DFT results

| compound | case | method | remark | result |
|---|---|---|---|---|
| atomic fluorine adsorbed on iridium (111) with fluorine preadsorbed at 13.6 atoms/nm² | 1.03 nm² cell | rev-vdW-DF2 | - | shortest bond from adsorbate F to surface Ir 1.90 Å |
| vacancy-compensated Sm-doped Pca2₁ HfO2, Sm on 6.25% of cation sites and vacancies on 1.56% of O sites | stress-free, one quasi-random Hf30Sm2O63 cell, uniform polarization reversal with oxygen crossing the cation planes, through Pbcm | r2SCAN+rVV10 | not checked against measurements | switching barrier 157.4 meV per formula unit; energy of the reversed state relative to the start, with the dopants left in place 4.4 meV per formula unit; spontaneous polarization (half the charge switched along c) 66.8 μC/cm² |